Simulation summary

[r2SCAN+rVV10] Lu2NbBiO8 in C2: energy of formation = -2.87 eV/atom
[SevenNet-0+D3(BJ) (machine-learned potential)] BaSr₂SiO₅ in #69: energy of formation = -3.03 eV/atom
[r2SCAN] Na₂Tl₃Br₅ in #12: energy of formation = -1.38 eV/atom
[TM] Ti₃Pt in #194 (remark: doubtful: it includes the strain energy of another functional's geometry): energy of formation = -0.45 eV/atom
[BLYP] Cu₂MgSiSeTe₃ in #8 (remark: doubtful: it includes the strain energy of another functional's geometry): energy of formation = -0.37 eV/atom
[r2SCAN] KSc₂NbO₆ in #146: energy of formation = -3.22 eV/atom
[N12] ordered Mg₀.₁₂₅Cd₀.₅Hg₀.₃₇₅S in #156: energy of formation = -0.46 eV/atom
[WC] ScInS₂ in #166: energy of formation = -1.52 eV/atom
[BLYP] Mg₇S₃Te₄ in #44 (remark: doubtful: it includes the strain energy of another functional's geometry): energy of formation = -1.26 eV/atom
[MACE-MPA-0 (machine-learned potential)] CsCuS in #63: energy of formation = -0.77 eV/atom
[PET-MAD-S 1.6+D3(BJ) (machine-learned potential)] HgZn₅Se₆ in #156: energy of formation = -0.74 eV/atom
[PBEsol] Sr₂ScSbO₆ in #148: energy of formation = -2.78 eV/atom